First-principles data

HSE06 run on Y-Ni-Cu compound Y3Ni2Cu (space group P4/mmm, #123) finished: density of states N(E) averaged over approximately E_F ± 0.2 eV = 0.500 states/eV per atom